{"formula": "[Ce(OH)₂(H₂O)₅]⁺ cation in water", "case": "distorted capped trigonal prismatic, doublet", "xc": "ωB97M-V/SMD//B3LYP-D4 with no outer waters", "lowest Ce–OH Wiberg bond index": 0.78, "highest Wiberg bond index (WBI) between Ce and a hydroxide ligand": 0.80, "minimum Ce–water Wiberg bond order": 0.22, "highest Wiberg bond index (WBI) between Ce and a coordinated water molecule": 0.28}